{"compound": "LaPt", "space_group": "Cmcm", "system": "relaxed using the r2SCAN functional, a the shortest axis and b the longest", "method": "HSE", "ballistic conductance per area (across the (111) plane) [×10¹⁵ S/m²]": 0.697}
{"compound": "system of two uncharged Mn atoms in free space", "system": "lowest-energy electronic solution found, head-on encounter, energy as E_CM", "method": "scalar-relativistic CCSD(T)", "remark": "not checked against measurements; less sure, as one determinant describes the pair poorly", "distance of closest approach (at 3 eV) [Å]": 1.935}
{"compound": "Si4O5N2/Si(001) stack", "system": "N atom (bonded to 3 Si at 1.70 to 1.73 Å; 6.1 Å from the defect's centre; 1.9 Å into the amorphous Si4O5N2 from the interface) at a Si vacancy (charge -1; spin moment 1 μB; 1.8 Å into the Si from the interface) in a stack", "method": "PBEsol ΔSCF on HSE06 geometries", "remark": "atoms' shifts narrowly missed their lab check; one small model of the interface", "initial-state part of the N 1s shift (relative to the mean line inside the amorphous Si4O5N2 without the defect) [eV]": -0.66, "final-state (screening) part of the N 1s shift (relative to the mean line inside the amorphous Si4O5N2 without the defect) [eV]": -0.28}
{"compound": "the reaction Ta(NH2)I2* → Ta(NH)I2* + H* on N-terminated ε-TaN(10-11)", "method": "r²SCAN+rVV10//rev-vdW-DF2", "remark": "the same calculation in rev-vdW-DF2 missed its lab check", "activation barrier from the adsorbed reactant [eV]": 0.65}
{"compound": "self-supporting (110)-cut sheet of tetragonal anatase (I41/amd) TiO2 made up of 6 layers of cations", "system": "pristine surface", "method": "r²SCAN on r²SCAN+rVV10 geometries", "remark": "not checked against measurements", "surface energy (mean of both faces) [J/m2]": 1.27, "magnitude of the difference between its faces' vacuum levels [eV]": 0.00}
{"compound": "In-Ga-Zn oxide (amorphous, 1:1:2 metal atomic ratio)", "system": "Zn atom (bonded to 4 O; 3.59 Å from the defect) at an O vacancy holding two H (charge +2; as one H on metal and a hydroxyl; the missing O was bonded to 2 In and 2 Zn; nearest metals In at 2.0 Å, Zn at 2.5 Å, In at 2.8 Å, Zn at 3.1 Å and Zn at 3.5 Å)", "method": "r²SCAN", "remark": "not checked against measurements; a learned potential made the glass; without the cell's charged background, about 0.2 eV higher per unit of positive charge; with the core hole its sign may differ", "initial-state Zn 1s binding-energy shift (relative to its element's mean in the defect-free film) [eV]": -0.10, "initial-state Zn 1s binding-energy shift (relative to the same atom without the defect) [eV]": 0.00}
{"compound": "In-Ga-Zn oxide (amorphous, 1:1:4 metal atomic ratio)", "system": "Zn atom (with a share of the trapped electrons; neighbours O at 1.97, 2.05 and 2.07 Å; nearest metal Zn at 2.50 Å; 1.58 Å from the defect) at an O vacancy holding one H (charge -1; as H on metal; the missing O was bonded to 4 Zn; nearest metals Zn at 1.1 Å, Zn at 1.6 Å, Zn at 2.2 Å, Zn at 3.2 Å and Zn at 3.3 Å)", "method": "LAK on r²SCAN geometries", "remark": "such values missed their lab check; a learned potential made the glass; metals trap two of the electrons, and in HSE06 such forms are almost never as stable as charge +1; includes a lasting rearrangement of the glass", "quadrupole coupling C_Q of ⁶⁷Zn [MHz]": -12.3, "field-gradient asymmetry η": 0.09}
{"compound": "dangling bond on a silicon atom with two Si and one O nearest neighbors, in the vicinity of the HfSiO4/Si(001) interface", "system": "0.7 Å deep in Si, interface 1, top HfSiO4/Si(001) interface", "method": "HSE", "remark": "one site in one model", "net spin moment (charge state 0) [μB]": 1, "length of the Si atom's shortest bond, to O (charge state 0) [Å]": 1.67, "intrinsic atomic orbital (IAO) charge of the Si atom (charge state 0) [e]": 0.49, "largest Hirshfeld spin of one atom, on Si (charge state 0) [μB]": 0.56}